DFT results

| formula | space group | case | theory | work function [eV] |
|---|---|---|---|---|
| D023 Pd3Mn (001) surface | #139 | outermost layer 2 Pd, subsurface MnPd | r²SCAN | 4.90 |